1. Os/AlGaSb2(001) interface: r²SCAN interface energy 1.42 J/m²
2. Nb3Sb/3C-SiC(110) interface: r²SCAN interface energy 1.84 J/m²
3. NbPt2/Ge(100) interface: r²SCAN interface energy 0.74 J/m²
4. IrGa/InAlAs2(110) interface: r²SCAN interface energy 0.75 J/m²
5. La5Si3/Si(111) interface, with Ti segregation: r²SCAN interface energy -0.02 J/m²
6. NiAs/InGaP2(001) interface: r²SCAN interface energy 0.80 J/m²
7. NiAl/diamond(110) interface: r²SCAN interface energy 3.90 J/m²
8. Hf/GaP(100) interface: r²SCAN interface energy -1.46 J/m²
9. ScRh/Ge(111) interface: r²SCAN interface energy 0.49 J/m²
10. SrSi/Si(110) interface, with S segregation: r²SCAN interface energy -0.20 J/m²
11. ErSi/Si(100) interface, with H segregation: r²SCAN interface energy 0.90 J/m²
12. VNi2Ga/CdS(0001) interface: r²SCAN interface energy 0.44 J/m²